In3 Pd2 (space group P3̄m1, #164) (-2.4% biaxial strain in the (0001) plane) was studied in TM, where its density of states within about 0.2 eV of the Fermi level equals 0.267 states/eV per atom.